1. TlFeO3 (Pnma): r2SCAN+U net magnetization μ_0M due to spin canting 9.6 mT
2. orthorhombic YMoO₃ (Pnma): r2SCAN+U net magnetization μ_0M due to spin canting 19.7 mT